Formula; Functional; Remark; Adatom adsorption energy, E_ads = E(slab+atom) − E(slab) − E(atom) [eV]
single sulfur atom on the (111) face of rhodium; r2SCAN+rVV10; "not checked against measurements; the slab's magnetism may be an artefact"; -5.705
Au/Mo(110) (single adatom, 3% biaxial tensile strain); r2SCAN+rVV10; this method missed its lab check on metal adatoms; -4.192
a single Pd adatom on Nb(110); PBEsol; the same calculation in r2SCAN+rVV10 missed its lab check on metal adatoms; -4.985
single yttrium atom on the (10-10) face of ruthenium; r2SCAN+rVV10; "this method missed its lab check on metal adatoms; the slab's magnetism may be an artefact"; -6.498
single Au atom adsorbed on Cu(100) at a biaxial strain of −3%; r2SCAN+rVV10; this method missed its lab check on metal adatoms; -3.772
a single Pd adatom on bare TiN(111), ending in Ti; r2SCAN+rVV10; "this method missed its lab check on metal adatoms; the slab's magnetism may be an artefact"; -5.008
a single V adatom on Ta(110); RPBE; the same calculation in r2SCAN+rVV10 missed its lab check on metal adatoms; -4.175
isolated W adatom on W(110) with 0.25 ML of Ir substituted into the surface layer; r2SCAN+rVV10; "this method missed its lab check on metal adatoms; the added element's arrangement is assumed"; -7.064